First-principles data

Within PBEsol, Na2YAgBr6 in R3 is found to have a mass density of 3.895 g/cm^3, an average nearest-neighbor distance of 2.815 Å, a lattice constant a of 7.082 Å, a c-axis length of 21.26 Å and an average distance from Br to the nearest atom of 2.785 Å.

In experiments on GaS (P63/mmc), the density is 3.86 g/cm³ (298 K). GaS in Pnnm was studied in PBEsol, where its mass density equals 4.244 g/cm^3, its average nearest-neighbor distance equals 2.327 Å, its cell length b equals 9.599 Å, its c-axis length equals 3.641 Å and its average nearest-neighbor distance at the 4-coordinate Ga site equals 2.374 Å.

Within r2SCAN, Tl2KRbS2 in Pm, #6 is found to have a mass density of 4.971 g/cm^3, an average nearest-neighbor distance of 2.943 Å, an average distance from Rb to its 3 nearest neighbors of 3.193 Å and an average distance from K to its 3 nearest neighbors of 3.072 Å.

PTaO4 in Cm, #8 was studied in HSE06, where its mass density equals 5.670 g/cm^3, its average nearest-neighbor distance equals 1.748 Å, its lattice constant a equals 10.47 Å, its cell length b equals 3.878 Å, its c-axis length equals 4.006 Å and its conventional-cell β equals 96.48 degrees.

SnRb2BrI3 in Immm, #71 was studied in r2SCAN, where its mass density equals 3.765 g/cm^3, its average nearest-neighbor distance equals 3.206 Å, its lattice constant a equals 5.774 Å, its cell length b equals 6.118 Å, its c-axis length equals 18.73 Å and its average nearest-neighbor distance at the 9-coordinate Rb site equals 4.038 Å.

Within r2SCAN, SnAuAg in I4mm, #107 is found to have a mass density of 11.74 g/cm^3, an average nearest-neighbor distance of 2.815 Å, a lattice constant a of 3.750 Å, a c-axis length of 8.521 Å and a min. NN distance for Au of 2.859 Å.

Ag5Cd in P4/mmm, #123 was studied in r2SCAN, where its mass density equals 10.15 g/cm^3, its average nearest-neighbor distance equals 2.894 Å, its lattice constant a equals 2.979 Å, its c-axis length equals 12.02 Å and its average nearest-neighbor distance at the 12-coordinate Cd site equals 2.962 Å.

ScLa3O in Pm-3m, #221 was studied in r2SCAN, where its mass density equals 5.888 g/cm^3, its average nearest-neighbor distance equals 2.775 Å, its lattice constant a equals 5.126 Å and its average nearest-neighbor distance at the 12-coordinate Sc site equals 3.625 Å.

In the lab, YC2 (CaC2 type, I4/mmm) shows a density of 4.528 g/cm³. YC2 in Cmmm, #65 was studied in r2SCAN (remark: doubtful: the cells may differ in a second way, such as a distortion that only some of them made, so their differences needn't come from the stated change), where its mass density equals 5.673 g/cm^3, its average nearest-neighbor distance equals 1.884 Å and its average distance from C to its 3 nearest neighbors equals 1.884 Å.

When MoN (P-6m2) is measured, a = 2.87, c = 2.81 Å (Bh). When MoN (hexagonal) is measured, the density is 9.18 g/cm³ (theoretical density). WC-type MoN in P-6m2 was studied in r2SCAN, where its mass density equals 9.026 g/cm^3, its average nearest-neighbor distance equals 2.182 Å, its lattice constant a equals 2.865 Å, its c-axis length equals 2.845 Å and its average nearest-neighbor distance at the 6-coordinate N site equals 2.182 Å.

La6N4TeS in C2/m, #12 was studied in r2SCAN, where its mass density equals 6.637 g/cm^3, its average nearest-neighbor distance equals 2.672 Å, its lattice constant a equals 21.25 Å, its cell length b equals 3.872 Å, its c-axis length equals 6.711 Å and its conventional-cell β equals 108.1 degrees.

SnAu10Ge in P-1, #2 was studied in PBEsol, where its mass density equals 17.03 g/cm^3, its average nearest-neighbor distance equals 2.868 Å, its average distance from Ge to its 12 nearest neighbors equals 2.908 Å and its average distance from Sn to its 12 nearest neighbors equals 2.933 Å.

Within r2SCAN, LiKTe in P-6m2, #187 is found to have a mass density of 3.008 g/cm^3, an average nearest-neighbor distance of 3.042 Å, a lattice constant a of 4.706 Å, a c-axis length of 4.998 Å and an average nearest-neighbor distance at the 3-coordinate Te site of 2.717 Å.

Within PBEsol, CuRhZn4 in I4/mmm, #139 is found to have a mass density of 7.434 g/cm^3, an average nearest-neighbor distance of 2.504 Å, a lattice constant a of 6.022 Å, a c-axis length of 5.272 Å and an average nearest-neighbor distance at the 15-coordinate Zn site of 3.156 Å.

NbRbCs2Se3Te in Cm, #8 was studied in r2SCAN, where its mass density equals 4.061 g/cm^3, its average nearest-neighbor distance equals 2.867 Å, its lattice constant a equals 8.517 Å, its cell length b equals 12.08 Å, its c-axis length equals 7.122 Å and its conventional-cell β equals 115.5 degrees.

Within r2SCAN, Ag4NaI5 in I4/mmm, #139 is found to have a mass density of 6.124 g/cm^3, an average nearest-neighbor distance of 3.044 Å, a lattice constant a of 4.378 Å, a c-axis length of 30.81 Å and an average nearest-neighbor distance at the 6-coordinate I site of 3.091 Å.

Zn2CdMgS3Se in Cm, #8 was studied in HSE06, where its mass density equals 4.039 g/cm^3, its average nearest-neighbor distance equals 2.415 Å, its lattice constant a equals 7.962 Å, its cell length b equals 8.000 Å, its c-axis length equals 5.714 Å and its conventional-cell β equals 90.04 degrees.

PtTl2IBr5 in I4mm, #107 was studied in r2SCAN, where its mass density equals 6.480 g/cm^3, its average nearest-neighbor distance equals 2.749 Å, its lattice constant a equals 7.365 Å, its c-axis length equals 10.68 Å and its d_avg (I site to first-shell neighbours) equals 2.639 Å.

VFeSb in F-43m (+0.5% uniaxial strain along [001]) was studied in PBEsol, where its mass density equals 8.083 g/cm^3, its average nearest-neighbor distance equals 2.480 Å, its shortest V nearest-neighbour distance equals 2.480 Å, its maximum distance from V to its first-shell neighbors equals 2.480 Å and its ⟨ε_⊥⟩ equals -0.133 %.

Within r2SCAN, TiHfGe in Ima2, #46 is found to have a mass density of 9.324 g/cm^3, an average nearest-neighbor distance of 2.687 Å, a lattice constant a of 5.179 Å, a cell length b of 6.424 Å, a c-axis length of 6.401 Å and an average distance from Hf to its 15 nearest neighbors of 3.124 Å.

HfBi2CdO6 in R3, #146 was studied in r2SCAN, where its mass density equals 9.078 g/cm^3, its average nearest-neighbor distance equals 2.141 Å, its lattice constant a equals 5.886 Å, its c-axis length equals 14.72 Å and its average nearest-neighbor distance at the 6-coordinate Cd site equals 2.329 Å.

AuRb4Cl3 in Cmmm, #65 was studied in r2SCAN, where its mass density equals 3.560 g/cm^3, its average nearest-neighbor distance equals 3.319 Å, its lattice constant a equals 9.513 Å, its cell length b equals 13.40 Å, its c-axis length equals 4.720 Å and its average nearest-neighbor distance at the 6-coordinate Cl site equals 3.330 Å.

Within r2SCAN, PdV4 in I4/mmm, #139 is found to have a mass density of 7.589 g/cm^3, an average nearest-neighbor distance of 2.571 Å, a lattice constant a of 2.997 Å, a c-axis length of 15.11 Å and an average nearest-neighbor distance at the 14-coordinate V site of 2.765 Å.

Zr3HfNa2N6 in Cm, #8 was studied in r2SCAN, where its mass density equals 6.271 g/cm^3, its average nearest-neighbor distance equals 2.235 Å, its lattice constant a equals 17.60 Å, its cell length b equals 3.268 Å, its c-axis length equals 5.661 Å and its conventional-cell β equals 108.8 degrees.